Computed values

- trigonal CdPb5Se3Te3 (P3m1): HLE17 theoretical band gap E_g 1.2 eV
- monoclinic gallium orthoniobate (GaNbO4) (P2/c): evGW@r2SCAN theoretical band gap E_g 5.3 eV
- triclinic C4H6O2S2 (P-1), at a pressure of 4.5 GPa: HSE06+D3 theoretical band gap E_g 3.7 eV
- monoclinic palladium nickel germanide (PdNiGe2) (P2_1/m), -3.6% strain along the [001] axis, no transverse cell relaxation: HISS theoretical band gap E_g 0.0 eV
- trigonal beryllium selenide (BeSe) (P-3m1): rev-vdW-DF2 theoretical band gap E_g 2.9 eV; vs expt.: BeSe (F-43m): band gap 4.2 eV
- monoclinic Fe-Pt-Ni compound Fe3Pt2Ni (C2/m): HSE06 theoretical band gap E_g 0.0 eV
- Sc4RuCo (P4/mmm), +1.5% biaxial strain in the (001) plane: PBEsol+DMFT theoretical band gap E_g 0.0 eV
- Pt6CdAl (P4/mmm), on the lattice of Pt6InAl: HSEsol theoretical band gap E_g 0.0 eV